* ordered In₀.₈Al₀.₂N (I4̄m2, tetragonal): PBEsol average volume per atom 14 A^3/atom
* KNaLiP (R3m): PET-OMat-S (machine-learned potential) average volume per atom 27 A^3/atom
* MgZnSi (F4̄3m, cubic): GAM average volume per atom 18 A^3/atom
* Al₃P₂Sb (P4̄m2, tetragonal): PET-MAD-S 1.6+D3(BJ) (machine-learned potential) average volume per atom 23 A^3/atom
* PdAuZn (I4mm, tetragonal): MS-PBEl average volume per atom 15 A^3/atom
* TaNbW2 (Imm2): PBEsol average volume per atom 17 A^3/atom
* ordered Si₀.₅Ge₀.₃Sn₀.₂ (R3m, rhombohedral), at p = 4 GPa: PBEsol average volume per atom 22 A^3/atom
* ZnCd₂S₃ (P3̄m1, trigonal): N12-SX average volume per atom 19 A^3/atom